Calculated properties

According to RPBE on r2SCAN+rVV10 geometries, a wurtzite Al$_{0.67}$Sc$_{0.33}$N(0001) capacitor with short-circuited Pt(111) electrodes (8 cation monolayers, zigzag cation ordering, fcc Pt electrodes strained to the film's in-plane lattice, abrupt single-domain, electrode metal of the first plane at the top interface swapped for Ta, P pointing from the top interface toward the bottom one) (remark: the same calculation in HSE06 missed its lab check; an electrode reconstructed) has a conduction-band offset from the electrode Fermi level (P away from the interface) of 0.68 eV, a Φ$_n$ (P pointing toward the interface) of 2.04 eV, a Schottky barrier for holes Φ$_{Bp}$ (P away from the contact) of 2.38 eV and a Φ$_p$ (P pointing toward the interface) of 1.02 eV.